Calculated properties

[r2SCAN] near-interface As vacancy at Al2O3 on cation-terminated In0.5Ga0.5As(001), d = 4.9 Å from interface 1 on the In0.5Ga0.5As side, upper In0.5Ga0.5As (001) face with cation termination contacting Al2O3, 2×Ga + 2×In coordination (remark: one site in one model; shallow levels aren't counted; includes a wider rearrangement of the stack): thermodynamically stable charge state for all Fermi levels in the In0.5Ga0.5As gap = 1 e
[HSE06] an As vacancy near the interface of pseudomorphic In0.5Al0.5As on In0.5Ga0.5As(001), 2.2 Å into the In0.5Al0.5As from interface 1, at a site bonded to 2 Al + 2 In (remark: one site in one model; shallow levels aren't counted): thermodynamically stable charge state for all Fermi levels in the In0.5Ga0.5As gap = 1 e